DFT results

## tetragonal WO$_{3}$ in P4/nmm, +3% shear, axes [001] and [110]
DFT (PBE) results
strain energy per atom: 2.289 meV atom⁻¹
shear component of the stress tensor: 1.705 GPa

## K$_{2}$AgGaCl$_{6}$ (potassium silver gallium chloride) in Fm-3m, -1% (111) biaxial strain
PET-OMAD-S (machine-learned potential) results
strain energy per atom: 0.640 meV atom⁻¹
direction-averaged in-plane stress σ$_{ip}$ (positive for tension): -0.405 GPa

## K$_{2}$CdSe$_{2}$O$_{6}$ in R-3m, +1% (0001) biaxial strain
PET-OMat-S (machine-learned potential) results
strain energy per atom: 1.218 meV atom⁻¹
direction-averaged in-plane stress σ$_{ip}$ (positive for tension): 1.129 GPa

## BiSbTe$_{3}$, two-dimensional (2D) nanosheet, in-plane ε$_{xx}$ = ε$_{yy}$ = -3%
r²SCAN+D4 results
strain energy per atom: 15.83 meV atom⁻¹
mean in-plane 2D stress (positive = tensile): -2.726 N/m

## intermetallic Ni$_{2}$Cu$_{3}$Al$_{2}$ in R3m, -1% (0001) biaxial strain
EAM (force field) results
remark: doubtful: it relaxed to a cell whose proportions differ from the given one's by over 8%
strain energy per atom: 1.201 meV atom⁻¹
direction-averaged in-plane stress σ$_{ip}$ (positive for tension): -1.525 GPa

## antiperovskite Ca$_{3}$SbN, uniaxially strained by +2% along [110]
PET-OMat-S (machine-learned potential) results
strain energy per atom: 3.164 meV atom⁻¹
uniaxial stress σ (positive in tension): 2.172 GPa

## SnGeO$_{4}$ in Cmmm, uniaxially strained by +1% along [001]
PET-MAD-S 1.6 (machine-learned potential) results
strain energy per atom: 1.148 meV atom⁻¹
uniaxial stress σ (positive in tension): 3.401 GPa

## LiNbO3-type MgSiO$_{3}$, uniaxially strained by -3% along [0001]
DFT (PBEsol) results
strain energy per atom: 7.438 meV atom⁻¹
uniaxial stress σ (positive in tension): -9.413 GPa